First-principles data

rev-vdW-DF2 run on WSTe, two-dimensional structure, two layers, parallel, S over W (remark: doubtful) finished: ionization energy = 3.42 eV
r²SCAN+rVV10 run on BSe, sheet, two layers, turned 180°, Se over Se finished: ionization energy = 5.76 eV
HSE06+D3 run on Mg₂Ga₂S₅, two-dimensional structure, two layers, parallel, S over S finished: ionization energy = 6.09 eV
HISS run on chromium sulfide chloride, two-dimensional structure, two layers, turned 180°, Cl over Cr (remark: doubtful) finished: ionization energy = 8.50 eV
WC run on Sc2Se3, sheet, two layers, parallel, Se over Sc finished: ionization energy = 6.30 eV
rev-vdW-DF2 run on PbAt2, sheet, two layers, turned 180°, At over Pb finished: ionization energy = 6.03 eV
HSE12 run on MgSnSi₂O₆, two-dimensional structure (remark: doubtful) finished: ionization energy = 5.44 eV
rVV10 run on SrH₂S₂, two-dimensional structure, two layers, turned 180°, H over H finished: ionization energy = 5.38 eV
HISS run on NiO2, sheet, two layers, parallel, O over Ni finished: ionization energy = 10.48 eV
rVV10 run on GaAlSeS, sheet (remark: doubtful) finished: ionization energy = 5.62 eV
HSEsol run on SiP, sheet finished: ionization energy = 6.47 eV
r²SCAN+D4 run on lutetium oxybromide, two-dimensional structure, two layers, parallel, Br over Lu finished: ionization energy = 7.43 eV
HSE06+D3 run on Te₂Se, two-dimensional structure, two layers, turned 180°, Te over Te (remark: doubtful) finished: ionization energy = 5.94 eV
TASK run on Pb₂Bi₂S₅, two-dimensional structure, two layers, turned 180°, S over S finished: ionization energy = 6.37 eV
rVV10 run on Te₂As₂S, two-dimensional structure, two layers, parallel, Te over As finished: ionization energy = 5.08 eV